When a surface Hf atom (bonded to 6 O; 0.9 Å below the adsorbate-free surface's top heavy atom) beside intact adsorbed BCl3 on clean monoclinic HfO<sub>2</sub>(001) surface (surface coverage 0.95 nm⁻²) is calculated with r²SCAN on r²SCAN+rVV10 geometries (remark: the surface is metastable, as it has a lower form; at best metastable, as a reacted form is lower; a bond of the surface opens), the ground-state QTAIM charge of Hf is 2.64 e and the final-state Bader charge of Hf, including the core-hole charge is 2.78 e.
We ran HSE06 on Ga<sub>Hf</sub>–Y<sub>Zr</sub> in hafnium zirconium oxide HfZrO<sub>4</sub> (Pc, no. 7) (polar orthorhombic phase, Hf and Zr in alternate (001) planes, charge -1, spin 1/2, about C1 symmetry, nucleus: Zr with 7 O at 2.00 to 2.30 Å, 3.15 Å from the atom with the most spin) (remark: this charge is never the stable one; the isotropic part lacks core polarization) and found that its b(⁹¹Zr) (axial hf coupling, A∥ = a + 2b) is -0.10 MHz.
We ran PBEsol ΔSCF on r²SCAN+rVV10 geometries on an O atom (bonded to H and C, and to Al of the surface) of intact adsorbed acetic acid on clean α-Al<sub>2</sub>O<sub>3</sub>(1-102) surface (surface coverage 0.82 nm⁻²) (remark: not checked against measurements; at best metastable, as a reacted form is lower) and found that its XPS chemical shift of O 1s vs. O bonded to H and C in the free AcOH molecule is -1.57 eV.
We ran r²SCAN+rVV10 on a C atom (in C2H5Zn; bonded to 3 H and C) of the adsorbed product of the step O-H* + ZnEt2 → O-ZnEt* + C2H6 on hydroxylated wurtzite ZnO(10-10) bearing terminal OH, bridging OH and H<sub>2</sub>O at 3.0, 3.0 and 3.0 per nm² respectively (surface coverage 0.75 nm⁻²) (remark: the product may have lower forms) and found that its carbon–hydrogen bond length is 1.09 Å, its interatomic distance between bonded C atoms is 1.53 Å and its perpendicular height above the outermost heavy atom of the adsorbate-free substrate is 2.9 Å.
We ran G0W0@ωB97X-D3(BJ)//ωB97X-D3(BJ) on gaseous GeMe3(OCH2CF3) (name: trimethyl(2,2,2-trifluoroethoxy)germane) and found that its binding energy of occupied level 1, counted from the highest, with levels of like energy grouped is 10.2 eV, its binding energy of occupied level 2, counted from the highest, with levels of like energy grouped is 10.8 eV, its binding energy of occupied level 3, counted from the highest, with levels of like energy grouped is 11.6 eV, its binding energy of occupied level 4, counted from the highest, with levels of like energy grouped is 14.0 eV, its binding energy of occupied level 5, counted from the highest, with levels of like energy grouped is 14.1 eV and its binding energy of occupied level 6, counted from the highest, with levels of like energy grouped is 14.5 eV.
We ran harmonic transition-state theory on r²SCAN+rVV10//rev-vdW-DF2 on HCOOH* → HCOO* + H* on Cp-precovered Ru(0001) (1.9 Cp/nm²) (slab area 1.59 × 10⁻¹⁴ cm² per cell) (remark: the same calculation in rev-vdW-DF2 missed its lab check on clean surfaces' barriers) and found that its log10(k<sub>1</sub>/s⁻¹), forward step, T = 200 °C is 13.0, its log10(k<sub>1</sub>/s⁻¹), forward step, T = 300 °C is 13.1, its log10(k<sub>1</sub>/s⁻¹), forward step, T = 400 °C is 13.1 and its log10 of the reverse rate constant in s⁻¹ at 300 °C, per site at unit coverages is -0.7.
When a Ga atom (bonded to 4 O at 1.81 to 1.88 Å) in amorphous 1:1:2 indium-gallium-zinc oxide (pristine, quenched model 8) is calculated with LAK on r²SCAN geometries (remark: such values missed their lab check; a learned potential made the glass), the C_Q(⁷¹Ga) is -12.2 MHz.
We ran r²SCAN+rVV10 on the reaction Sb(CH3)3(g) → Sb(CH3)2* + CH3* (dissociative adsorption) at neighbouring atoms of two dimers in one row (bare Si and bare Si) on H-terminated Si(001)-(2×1) except at the reaction site (slab model with a 2.36 nm² lateral cell) and found that its transition-state interatomic distance of the Sb–Si bond made in the reaction is 2.94 Å, its transition-state interatomic distance of the C–Si bond made in the reaction is 2.52 Å, its TS bond length of the Sb–C bond that is cleaved is 2.49 Å and its lower-bound estimate of the transition structure's imaginary frequency is 327 cm⁻¹.
We ran PBEsol on rescaled r²SCAN geometries on a free-standing 1.35 nm diameter [010] nanowire of platinum silicide PtSi (Pnma, no. 62) (longitudinal transport at 300 K, one 34-atom Pt<sub>17</sub>Si<sub>17</sub> unit per period) (remark: not checked against measurements) and found that its ballistic Landauer conductance is 9.12 G₀, its G<sub>ballistic</sub>/A is 0.502 ×10¹⁵ S/m², its ballistic conductance per area normalized to the bulk value is 1.16 and its ratio of electrical conductivity to that of the bulk for a common constant relaxation time is 0.742.
When Ca<sub>Ga</sub>–Mg<sub>Ga</sub> in wurtzite GaN (lowest-energy structure taken separately for each charge) is calculated with HSE06 (remark: not checked against measurements), the (0/-1) charge transition level above the VBM at -1.5% hydrostatic volume change is 0.398 eV, the (0/-1) charge transition level above the VBM at +1.5% hydrostatic volume change is 0.410 eV, the (0/-1) charge transition level above the VBM at -2% biaxial strain in the (001) plane is 0.336 eV, the (0/-1) charge transition level above the VBM at +2% biaxial strain in the (001) plane is 0.340 eV, the defect level E(0/-1) − E<sub>v</sub> in the most stable orientation, uniaxially stressed along [100] to -1% strain is 0.359 eV and the defect level E(0/-1) − E<sub>v</sub> in the most stable orientation, uniaxially stressed along [100] to +1% strain is 0.383 eV.
We ran r2SCAN on indium segregated at the Cu(111)∥N-terminated wz-AlN(000-1) coincidence interface (solute occupying the most compressed Cu site, one per 0.72 nm², surface cells matched 13:9, rotated by 13.9°, AlN strained -2.2% and -2.2%) (remark: not checked against measurements; an idealized interface, with no sites tried inside the AlN; the cell's two interfaces act on each other across the thin layer) and found that its energy change on moving the solute from a substitutional site in bulk Cu to the segregation site is -0.84 eV.
When the reaction Co(iPr-dad)2* → Co(CH3CH(CH3)NCHCNCH(CH3)CH3)(iPr-dad)* + H* on Si-terminated CoSi2(111) precovered with 6.1 Co per nm² (1.49 nm² cell, iPr-dad: 1,4-diisopropyl-1,4-diazabutadiene) is calculated with optB88-vdW//rev-vdW-DF2 (remark: the same calculation in rev-vdW-DF2 missed its lab check on clean surfaces' barriers), the energy barrier for the surface reaction from the adsorbed initial state is 0.12 eV and the E<sub>TS</sub> relative to the gas-phase reactant is -3.31 eV.
We ran PBEsol on HfO<sub>2</sub> (Pca2₁) doped with Ce at 12.5% of the cation sublattice ((001) film, -2% biaxial strain, one Hf<sub>28</sub>Ce<sub>4</sub>O<sub>64</sub> SQS) (remark: not checked against measurements) and found that its cell parameter a is 5.160 Å, its cell parameter b is 4.970 Å and its c is 5.177 Å.
When the ligand transfer F* + HCOOH → HCOO* + HF, which hands HCOO to a top Sc atom (originally bonded to 5 F) on 5-fold site on the ScF<sub>3</sub>(100) surface (periodic surface cell, 1.62 nm² in area) is calculated with ωB97M-V//r²SCAN+rVV10 (remark: r2SCAN+rVV10 missed its lab check on barriers; a lower path may exist), the E(TS) − E(adsorbed state) is 1.72 eV, the E<sub>TS</sub> relative to the separated reactants is -0.10 eV and the transition-state energy relative to the adsorbed products is 1.38 eV.
When Mg<sub>Zr</sub>–Si<sub>Zr</sub> in monoclinic ZrO<sub>2</sub> (P2<sub>1</sub>/c, no. 14) (charge -2, C1 symmetry, local vibrational mode: the highest of 3) is calculated with r2SCAN (remark: its lab check passed, but had no case like this; the structure may be metastable in r2SCAN), the ν<sub>harm</sub> is 915 cm⁻¹, the harmonic frequency with the defect's ²⁸Si replaced by ³⁰Si is 905 cm⁻¹ and the harmonic wavenumber after ¹⁶O → ¹⁸O isotopic substitution of one oxygen atom 1.64 Å from the defect's silicon is 897 cm⁻¹.
When the etch step CHF3(g) → CHF2 (on 1 As) + F (on 1 Ga) (CHF3 breaking its C-F bond) on uncovered In<sub>0.5</sub>Ga<sub>0.5</sub>As (110) crystal face (simulation box with 1.46 nm² in-plane area) is calculated with transition-state theory on HSE06-D3(BJ)//r²SCAN+rVV10 (remark: not checked against measurements; the alloy is an ordered stand-in), the log10 of the forward rate per vacant site (s⁻¹) from the gas at a reactant partial pressure of 1 Torr and 25 °C is -17.9, the log10 of the forward rate per vacant site (s⁻¹) from the gas at a reactant partial pressure of 1 Torr and 250 °C is -9.5, the log10 of the forward rate per vacant site (s⁻¹) from the gas at a reactant partial pressure of 1 Torr and 600 °C is -4.8, the log₁₀[k(25 °C)/s⁻¹] for reaction from the adsorbed complex is -11.6, the log₁₀[k(250 °C)/s⁻¹] for reaction from the adsorbed complex is -1.6 and the log₁₀[k(600 °C)/s⁻¹] for reaction from the adsorbed complex is 3.7.
When Au<sub>Si</sub> in 3C-SiC (spin magnetic moments of 2 and 1 μB in charge states -1 and -2, respectively) is calculated with r2SCAN (remark: the spin is unsure; one charge would lose its carrier to a band), the mass-weighted displacement ΔQ between charge states -1 and -2 is 0.87 amu^½ Å and the max. atomic displacement, -1/-2 is 0.05 Å.
We ran RPBE ΔSCF on r²SCAN+rVV10 geometries on a surface Cu atom (bonded to 9 Cu, and to N of the adsorbate; 0.3 Å above the adsorbate-free surface's top heavy atom; Cu-Cu 2.53 to 2.67 Å, Cu-adsorbate N 2.10 Å; one of 2 alike) beside intact adsorbed W(NtBu)2(NMe2)2 on bare Cu(111) (coverage 0.67 per nm²) (remark: its lab check passed, but had no case like this) and found that its Cu 2p3/2 BE (vs. E<sub>F</sub>, one-point calibration to experiment) is 932.69 eV and its ΔBE(Cu 2p3/2) vs. the substrate peak is -0.12 eV.
When a 5-layer stack of InSe in AbbA BccB CaaC BccB AbbA stacking (sites labeled bottom to top, uppercase for anions and lowercase for cations) is calculated with optB86b-vdW (remark: not checked against measurements), the a (fixed at the monolayer value) is 4.022 Å, the electrostatic potential difference (vacuum above minus vacuum below) is 0.0 mV and the out-of-plane 2D polarisation (positive upwards) is 0.000 pC/m.
When a bilayer of GaSe-type In2SeTe (Se-In-In-Te from the bottom) on GaSe-type In2SeTe (Te-In-In-Se from the bottom) sliding from AbbA BaaB to AbbA CbbC stacking (sites labeled bottom to top, uppercase for anions and lowercase for cations) is calculated with optB86b-vdW (remark: not checked against measurements), the a (fixed at the monolayer value) is 4.169 Å.
When interstitial H near the interface between nitrided SiO<sub>2</sub> and the (11-20) face of 4H-SiC (1.4 Å from interface 1 in a-SiO<sub>2</sub>, bonded to 1 N for q = +1 and to 1 Si for q = -1) is calculated with TASK (remark: one site in one model; one charge is only metastable; the H stays a proton, with its electrons on the stack's own atoms; its depth differs with its charge; the same calculation in HSE06 missed its lab check), the +1/0 trap level above the valence band edge of 4H-SiC is 3.60 eV.
We ran rev-vdW-DF2 on breakdown of Rh(CH<sub>2</sub>CHCH<sub>2</sub>)(CO)<sub>2</sub>* into Rh(CO)<sub>2</sub>* and CH<sub>2</sub>CHCH<sub>2</sub>* on an Rh(111) surface carrying a preadsorbed H layer of 9.9 atoms per nm² (slab area 1.01 × 10⁻¹⁴ cm² per cell) (remark: this method missed its lab check on clean surfaces' barriers; the barrier may be too high, as the path starts above the reactants' lowest state) and found that its energy barrier for the surface reaction from the adsorbed initial state is 1.61 eV, its E<sub>TS</sub> relative to the gas-phase reactant is -1.42 eV and its transition-state energy relative to that on the clean surface, both referenced to the gas phase is 1.31 eV.
We ran RPBE-D3//r²SCAN+rVV10 on AlMe2Cl adsorbed on fluorinated rutile SnO2(110), with 4.7 terminal F and 4.7 bridging F per nm² (coverage 0.78 per nm², reacted: its Al on 2 F, rearranged, and in the adsorbate 1 Al-C bond opened and 1 C-C bond formed) (remark: not checked against measurements; electrons probably enter the slab's conduction band, so it's sensitive to the cell and method; depends on the slab's thickness; counts from the monomer, though the vapour can be largely dimers) and found that its ΔE<sub>ads</sub>, reactive, from the gas phase (exothermic < 0) is -3.54 eV.
We ran r²SCAN with half a core hole on an O atom (neighbours Ga at 1.81 Å (which has 4 O), Ga at 1.85 Å (4 O), Ga at 1.91 Å (4 O)) in amorphous In-Ga oxide (In:Ga = 1:2) (defect-free, quenched sample 7, 1 eV broadening, energy scale calibrated to ZnO's measured peak) (remark: such values missed their lab check; a learned potential made the glass) and found that its X-ray absorption onset E<sub>onset</sub> at the O K edge (0.25 Mb criterion) is 533.39 eV, its normalized first moment of the O K-edge XAS spectrum over 528–548 eV is 539.60 eV, its energy of the 1st of 2 peaks in the oxygen K-edge X-ray absorption spectrum is 534.9 eV and its hν at the 2nd of 2 O K-edge absorption maxima is 538.6 eV.